First-principles data

transition-state theory on HSE06-D3(BJ)//r²SCAN+rVV10 run on hydroxylated α-Al2O3(0001), with 15.3 bridging OH per nm², reaction O-H* + Si2Cl6 → O-Si(SiCl3)Cl2* + HCl (first ligand exchange; SiCl3 = trichlorosilyl), 1.37 nm² cell (remark: r2SCAN+rVV10 missed its lab check on barriers) finished: log10 of the rate of crossing the barrier in s⁻¹ (from the gas at 1 Torr, per free site, 100 °C) = -1.1, log10 of the rate of crossing the barrier in s⁻¹ (from the gas at 1 Torr, per free site, 200 °C) = -0.9, log10 of the rate of crossing the barrier in s⁻¹ (from the gas at 1 Torr, per free site, 300 °C) = -0.7, log10 of the rate of crossing the barrier in s⁻¹ (from the gas at 1 Torr, per free site, 400 °C) = -0.5
PBE0-D3(BJ)/SMD//B3LYP-D4 run on Si(GeH₃)(OH)₂-H + HO₂⁻ reaction (Si-H oxidation in water, cluster model of SiGe), multistep oxidation in 1 M etchant with 3 extra explicit solvent waters (remark: this method missed its lab check) finished: Gibbs energy of the reactant complex relative to the separated reactants (25 °C) = -16.9 kJ/mol, Gibbs energy of the first transition state relative to the separated reactants (Si-O forms, 25 °C) = 21.6 kJ/mol, Gibbs energy of the intermediate relative to the separated reactants (adduct, 25 °C) = 1.1 kJ/mol, Gibbs energy of the second transition state relative to the separated reactants (H-O forms, Si-H breaks and O-O breaks, 25 °C) = 35.0 kJ/mol, Gibbs energy of the product complex relative to the separated reactants (25 °C) = -457.7 kJ/mol